DFT results

LaAlF6 (space group Fm-3m, #225)
functional: DFT (r2SCAN)
lowest optical phonon at the zone centre (negative if imaginary): -27.23 cm⁻¹
mean electronic relative permittivity: 1.905
long-wavelength refractive index (mean over directions): 1.380
birefringence (extraordinary less ordinary index): 0.000

CuGa3P2Te2 (space group P-4m2, #115)
functional: r²SCAN+D3(BJ)
calculated smallest direct gap: 0.635 eV

AlB3P2Sb2 (space group Cmm2), at 6 GPa
functional: DFT (r2SCAN)
remark: without LO-TO splitting
highest zone-center phonon: 656 cm⁻¹

AgTaS3 (space group Cmcm, #63)
functional: hybrid DFT (HSE06)
remark: doubtful
calculated band gap: 0.43 eV

Ba2SrZn (space group P4mm, #99)
functional: DFT (r2SCAN)
density of states within about 0.2 eV of the Fermi level: 1.168 states/eV per atom
mean Fermi velocity: 3.211 10⁵ m/s
Drude plasma energy (mean over directions): 2.873 eV
Drude plasma energy (in the basal plane): 2.715 eV
Drude plasma energy (along c): 3.164 eV
resistivity times mean free path, ρλ (mean over directions): 20.64 10⁻¹⁶ Ω m²

ordered In0.25Al0.75P0.5Sb0.5 (space group R3m, #160)
functional: PET-OMAD-S (machine-learned potential)
formation energy: -0.22 eV per atom

Pb3Mg3Se5Te (space group P3m1)
functional: DFT (LDA)
calculated smallest direct gap: 1.379 eV

Te4Sb3AsSe2 (space group Cm)
functional: r²SCAN+D3(BJ)
remark: without LO-TO splitting
highest zone-center phonon: 195 cm⁻¹